Computed values

Calculations on the N vacancy neighboring a Ga substitutional on Al (V_N–Ga_Al) in wurtzite aluminium nitride in P6_3mc (charge 0, spin 1/2, about C1 symmetry, nucleus: Al with 3 N at 1.89 to 1.91 Å, 2.96 Å from the atom with the most spin) with HSE06 (remark: rough, as it's sensitive to the k-mesh; the isotropic part lacks core polarization) yield an isotropic hyperfine parameter a for ²⁷Al of -28.4 MHz and a b(²⁷Al) = (A∥ − A_iso)/2 of 3.65 MHz. With PBEsol on HSE06 geometries, we obtain for an Y substitutional on Al neighboring a Ga substitutional on Al (Y_Al–Ga_Al) in α-aluminum(III) oxide in R-3c (charge -1, spin 1/2, about C1 symmetry, nucleus: Al with 6 O at 1.70 to 2.05 Å, 3.82 Å from the atom with the most spin) (remark: this charge is never the stable one; the isotropic part lacks core polarization) an isotropic hyperfine parameter a for ²⁷Al of 29.9 MHz and a b(²⁷Al) = (A∥ − A_iso)/2 of 1.26 MHz.